DFT results

| Compound | Theory | Remark | Result |
|---|---|---|---|
| Ga3Co/Al2O3 gate stack | r2SCAN meta-GGA | a learned potential made the glass; this method failed a lab check: effective work function on HfO₂ | effective work function 4.128 eV |
| HfGe/CdTe(001) Schottky junction | r2SCAN meta-GGA | - | specific interface energy γ_i 0.56 J/m^2 |
| WC(11-20) (P-6m2)/MoSe2(0001) (P63/mmc) contact | r2SCAN+rVV10 with HSE06 band edges | this method failed a lab check: a barrier's change between two metals on one substrate | E_c − E_F at the interface 0.43 eV; E_F − E_v at the interface 0.98 eV |
| Hf2Ni/AlGaSb2(110) Schottky junction | r2SCAN meta-GGA | - | specific interface energy γ_i 0.11 J/m^2 |
| Nb3Si2(111) (P4/mbm)/AlNbO4(20-1) (C2/m) contact | r2SCAN+rVV10 with HSE06 band edges | this method failed a lab check: a barrier's change between two metals on one substrate | E_c − E_F at the interface 0.66 eV; E_F − E_v at the interface 4.45 eV |
| film of PtO2(010) (Pnnm) on LaAlO3(10-14) (R-3c) | r2SCAN+rVV10 with HSE06 band edges | - | valence band step from the substrate to the film 1.36 eV; conduction band step from the substrate to the film -1.77 eV |
| Pt(001)/TiO2(110) (brookite type) | r2SCAN+rVV10 | - | interlayer distance at the interface 2.02 Å |
| GaAs0.8125P0.1875/Zn0.1875Mg0.8125S on Ge(110) | HSE06+SOC | - | valence band step from the second layer to the first layer 2.312 eV; computed band gap E_g of the first layer 1.440 eV; computed band gap E_g of the second layer 4.110 eV |